DFT results

| formula | symmetry | system | method | defect formation energy [eV] |
|---|---|---|---|---|
| SbBrCl3 | P1 | neutral Br vacancy (site 1 of 2), 30-atom cell, from the pure elements | rVV10 | 0.90 |
| Sr2MgGa3Sn4 | C222, no. 21 | neutral vacant Ga site (5-fold site), 30-atom cell, from the pure elements | DFT (PBEsol) | 0.09 |